1. Fe2Pd8Ag, (100) film, about 13 Å thick (on the ordered crystal's own axes), with Ru for the outermost Fe: HSE06 hybrid DFT net magnetic moment 0.84 μB per atom
2. CaLa2RhS2O4 (P-1): r2SCAN meta-GGA net magnetic moment 0.10 μB per atom
3. VO2 (vanadium(IV) oxide) (I4/m), (100) face, 15.0 Å thick film: SOGGA net magnetic moment 0.33 μB per atom
4. Pu2Rh2In (P4/mbm), (100) surface, 3.7 Å film: PBEsol+SOC net magnetic moment 1.96 μB per atom
5. Fe4Co (Fmmm), (010) surface, 7.9 Å film: HSE06 hybrid DFT net magnetic moment 2.70 μB per atom
6. TiVO4 (Pmma), (110) surface, 5.3 Å film: HSE06 hybrid DFT net magnetic moment 0.17 μB per atom
7. CoNi2Zn (I4/mmm), (100) face, 3.5 Å thick film: r2SCAN meta-GGA net magnetic moment 0.76 μB per atom
8. PbCuF4 (C2/m), (010) surface, 5.7 Å film: LDA+U net magnetic moment 0.17 μB per atom